Cu6 Pb1 Te8 W1 [No. 216] by PET-OMAD-S (machine-learned potential) -> Hill shear modulus 13.63 GPa, polycrystalline Young's modulus (Hill) 36.62 GPa, C11 50.40 GPa, C12 33.08 GPa, C44 18.48 GPa, ν (Hill average) 0.343
rhombohedral Al4C3 [R-3m], +3.38% shear strain between [0001] and [11-20] by r²SCAN -> hole eff. mass (directional harmonic avg.) 0.738 m0, strain energy 4.738 meV per atom, shearing stress 3.939 GPa